First-principles data

With HSE06 + Boltzmann transport with a constant mean free path, we obtain for tetragonal PdBe12 (space group I4/mmm) (relaxed using the r2SCAN functional) (remark: the same calculation in r2SCAN missed its lab check; a component's sign depends on the scattering that is assumed) an ordinary RH at 295 K (H ∥ a, low-field limit, negative if electron-like) of 4.10 ×10⁻¹⁰ m³/C, a 295 K low-field ordinary Hall coefficient (B along c, electrons negative, holes positive) of 3.34 ×10⁻¹⁰ m³/C and a directionally averaged low-field Hall coefficient R0 at T = 295 K of 3.84 ×10⁻¹⁰ m³/C. With HSE06 + Boltzmann transport with a constant mean free path, we obtain for orthorhombic Mg2Cu (space group Fddd) (r2SCAN-relaxed structure, a < b < c) (remark: the same calculation in r2SCAN missed its lab check) an ordinary RH at 295 K (H ∥ a, low-field limit, negative if electron-like) of 1.36 ×10⁻¹⁰ m³/C, an ordinary low-field Hall coefficient RH for B ∥ b at 295 K (negative for electrons) of 1.05 ×10⁻¹⁰ m³/C, a 295 K low-field ordinary Hall coefficient (B along c, electrons negative, holes positive) of -3.46 ×10⁻¹⁰ m³/C and a directionally averaged low-field Hall coefficient R0 at T = 295 K of -0.351 ×10⁻¹⁰ m³/C. With HSE06 + Boltzmann transport with a constant mean free path, we obtain for cubic Cu2TiAl (space group Fm-3m) (relaxed using the r2SCAN functional) (remark: the same calculation in r2SCAN missed its lab check) a low-field ordinary Hall constant at 295 K (positive if hole-like) of -1.88 ×10⁻¹⁰ m³/C. Calculations on tetragonal dicopper antimonide (space group P4/nmm) (relaxed using the r2SCAN functional) with HSE06 + Boltzmann transport with a constant mean free path (remark: the same calculation in r2SCAN missed its lab check) yield an ordinary RH at 295 K (H ∥ a, low-field limit, negative if electron-like) of 1.30 ×10⁻¹⁰ m³/C, a 295 K low-field ordinary Hall coefficient (B along c, electrons negative, holes positive) of 1.67 ×10⁻¹⁰ m³/C and a directionally averaged low-field Hall coefficient R0 at T = 295 K of 1.42 ×10⁻¹⁰ m³/C.